{"formula": "Ti diffusion along the Σ7 (321)[-111] symmetric tilt grain boundary in fcc Rh", "xc": "DFT-PBEsol", "remark": "the same calculation in r2SCAN missed its lab check", "energy change on segregation from the lowest-energy site in bulk Rh (negative if energetically favourable) [eV]": -0.08}